DFT results

Formula & Space group & System & Functional & Remark & Result \\
\hline
double perovskite cesium sodium yttrium fluoride & - & neutral vacant cesium site (Va$_{\mathrm{Cs}}$), 30-atom host supercell & GGA-PBE & - & computed largest eigenvalue gap in the neighborhood of the Fermi level 6.925 eV; computed gap between the highest occupied and lowest unoccupied levels 0.000 eV \\
TiSiC$_2$ & R3m, rhombohedral & zirconium substituting for titanium (Zr$_{\mathrm{Ti}}$), at a (0001) biaxial strain of -1% (ordered structure's axes), site fraction 1/16 & HSE & - & computed largest eigenvalue gap in the neighborhood of the Fermi level 2.068 eV; computed gap between the highest occupied and lowest unoccupied levels 2.068 eV \\
CdMnSeTe & Cm & - & GGA-PBEsol & - & computed largest eigenvalue gap in the neighborhood of the Fermi level 0.393 eV; computed gap between the highest occupied and lowest unoccupied levels 0.393 eV \\
Ba$_2$MnO$_3$ & C2/c, monoclinic & neutral vacant barium site (Va$_{\mathrm{Ba}}$) (site 1 of 2), 24-atom host supercell & HSE & not the ground state & computed largest eigenvalue gap in the neighborhood of the Fermi level 1.415 eV; computed gap between the highest occupied and lowest unoccupied levels 1.415 eV; M$_{tot}$ per cell 18 μB; maximum atom-resolved spin moment 3.794 μB \\
Mg$_3$S$_2$Se & R3, rhombohedral & - & r²SCANh & - & computed largest eigenvalue gap in the neighborhood of the Fermi level 4.370 eV; computed gap between the highest occupied and lowest unoccupied levels 4.370 eV \\
Hf$_3$ZrO$_8$ & P1, triclinic & - & GGA-PBE & - & computed largest eigenvalue gap in the neighborhood of the Fermi level 4.093 eV; computed gap between the highest occupied and lowest unoccupied levels 4.093 eV \\
Sc$_2$InN$_3$ & P$\bar{3}$m1, trigonal & mercury substituting for indium (Hg$_{\mathrm{In}}$), +3% (0001) biaxial strain ({111} of the parent cubic lattice), 1 out of 4 replaced & HSE & - & computed largest eigenvalue gap in the neighborhood of the Fermi level 1.939 eV; computed gap between the highest occupied and lowest unoccupied levels 0.000 eV \\
Rb2SnF6 & P-3m1 & Ba substituting for Rb, 1 in 6 & mBJ & - & computed largest eigenvalue gap in the neighborhood of the Fermi level 7.340 eV; computed gap between the highest occupied and lowest unoccupied levels 0.000 eV \\
sodium acid fluoride & R$\bar{3}$m, rhombohedral & calcium substituting for sodium (Ca$_{\mathrm{Na}}$), 1 in every 8 substituted & optB86b-vdW & - & computed largest eigenvalue gap in the neighborhood of the Fermi level 6.565 eV; computed gap between the highest occupied and lowest unoccupied levels 0.000 eV \\
Li$_5$TaO$_5$ & C2/m, monoclinic & fluorine substituting for oxygen (F$_{\mathrm{O}}$) (site 2 of 3), 10% F substitution & HSE & - & computed largest eigenvalue gap in the neighborhood of the Fermi level 5.351 eV; computed gap between the highest occupied and lowest unoccupied levels 0.000 eV \\
ScAl2N3 & Immm & neutral Sc-on-Al antisite, 30-atom cell & HSE & - & computed largest eigenvalue gap in the neighborhood of the Fermi level 2.320 eV; computed gap between the highest occupied and lowest unoccupied levels 2.320 eV \\
Mg3ZnS4 & Cmmm & - & mBJ & - & computed largest eigenvalue gap in the neighborhood of the Fermi level 2.681 eV; computed gap between the highest occupied and lowest unoccupied levels 2.681 eV \\